Simulation summary

monoclinic Ni1 Sc3 Si3 (space group #12) by DFT (PBEsol) → shortest distance from Ni to its first shell of neighbours 2.281 Å, longest distance from Ni to its first shell of neighbours 2.388 Å
rutile-type NiF$_{2}$, biaxially strained by +1.6% in the (001) plane, cell otherwise fixed by DFT (r2SCAN) (remark: doubtful) → shortest distance from Ni to its first shell of neighbours 2.019 Å, longest distance from Ni to its first shell of neighbours 2.021 Å